Calculated properties

## Ba3SiO [Pnma], N substituting for O, 1 in 8
MACE-MPA-0+D3(BJ) (machine-learned potential) results
substitution energy: 4.2 eV

## monoclinic Ga4As3Bi [C2, no. 5], Zn_Ga (next to 2 As and 2 Bi), substitution level 1/24
PET-OMat-S (machine-learned potential) results
substitution energy: 0.2 eV

## L1₂-ordered Pt3Ag, Sc_Ag, substitution level 1/8
OFR2 results
substitution energy: -4.3 eV

## Sn2S3Te [P1], As substituting for Te (site 1 of 2), 1 in 4
r2SCAN results
remark: doubtful: it includes the strain energy of another functional's geometry
substitution energy: 0.7 eV

## monoclinic Cu2CdGeS3Te [Cm, no. 8], P_S (site 1 of 2), substitution level 1/12
PET-OMat-S (machine-learned potential) results
substitution energy: 0.9 eV

## B2 PdCu [Pm-3m, no. 221], Be_Cu, substitution level 1/16
PET-MAD-S 1.6 (machine-learned potential) results
substitution energy: -1.0 eV

## V4Mo3Co [P4/mmm], Nb substituting for Mo (8-fold site), 1 in 12
PET-OMat-S (machine-learned potential) results
substitution energy: 0.4 eV

## rhombohedral antimony, Zr_Sb, substitution level 1/54
PET-OMat-S (machine-learned potential) results
substitution energy: 0.4 eV